{"formula": "hexagonal SrMg4Hf", "sg": "#187", "xc": "SevenNet-l3i5 (machine-learned potential)", "VRH shear modulus G [GPa]": 15.40, "modulus of elasticity (Hill average) [GPa]": 40.72, "C11 [GPa]": 63.72, "C12 [GPa]": 28.37, "C13 [GPa]": 26.20, "C33 [GPa]": 54.96}
{"formula": "hexagonal CoFe", "sg": "#187", "xc": "EAM (force field)", "VRH shear modulus G [GPa]": 41.62, "modulus of elasticity (Hill average) [GPa]": 114.7, "C11 [GPa]": 206.9, "C12 [GPa]": 162.2, "C13 [GPa]": 89.12, "C33 [GPa]": 311.0}
{"formula": "2H-silicon carbide", "sg": "#186", "case": "initially wurtzite", "xc": "non-SCC DFTB (tight binding)", "VRH shear modulus G [GPa]": 186.9, "modulus of elasticity (Hill average) [GPa]": 424.9, "C11 [GPa]": 464.8, "C12 [GPa]": 83.09, "C13 [GPa]": 37.84, "C33 [GPa]": 506.2, "lab value": "SiC (phase not stated): shear modulus 192 GPa; SiC (α (6H), P63mc): Young's modulus 450 GPa"}
{"formula": "monoclinic ordered GaP0.75As0.25", "sg": "#6", "xc": "r²SCAN", "VRH shear modulus G [GPa]": 54.96, "modulus of elasticity (Hill average) [GPa]": 135.4, "ν_H": 0.232, "Vickers hardness predicted by an empirical model [GPa]": 8.299, "longitudinal sound velocity v_l (polycrystalline) [km s⁻¹]": 5.944}